Calculated properties

DD-PBE0 on HSE06 geometries run on m-HfO2, Ti-on-Hf substitution next to a Lu-on-Hf substitution, +2 charge state, S = 3/2, symmetry close to C1 finished: net spin on all the Hf atoms = -0.08 electrons, net spin on all the Lu atoms = 0.00 electrons, net spin on all the O atoms = 3.14 electrons, net spin on all the Ti atoms = -0.06 electrons
r2SCAN on HSE06 geometries run on hafnon (HfSiO4), Y-on-Hf substitution next to a N-on-O substitution, net charge 0, S = 1 spin state, roughly Cs-symmetric finished: net spin on all the Hf atoms = -0.02 electrons, net spin on all the N atoms = 1.63 electrons, net spin on all the O atoms = 0.38 electrons, net spin on all the Si atoms = -0.01 electrons, net spin on all the Y atoms = 0.01 electrons
DFT-HSE06 run on ordered Hf0.5Zr0.5O2 (space group No. 7), Mn-on-Hf substitution, polar orthorhombic phase, Hf/Zr in alternating (001) planes, q = -1, S = 2, approx. C1 symmetry finished: net spin on all the Hf atoms = 0.01 electrons, net spin on all the Mn atoms = 3.86 electrons, net spin on all the O atoms = 0.10 electrons, net spin on all the Zr atoms = 0.02 electrons